polar orthorhombic (Pca21) HfO2 with Sc on 3.12% of the cation sites and V on 3.12% of the cation sites, stress-free, one quasi-random Hf30ScVO64 cell, single domain, axis 1 the long one and 3 along the polarization as counted from fluorite
functional: r²SCAN+rVV10
frozen-ion piezoelectric constant e33: 0.62 C/m2
internal-strain contribution to the piezoelectric constant e33: -2.18 C/m2
clamped-ion elastic modulus C33: 454 GPa

wurtzite ZnO with Cd on 8.33% of the cation sites, (0001) film at -3% biaxial strain, one quasi-random Zn44Cd4O48 cell, single domain
functional: r²SCAN+rVV10
frozen-ion piezoelectric constant e33: -0.73 C/m2
internal-strain contribution to the piezoelectric constant e33: 1.75 C/m2
clamped-ion elastic modulus C33: 356 GPa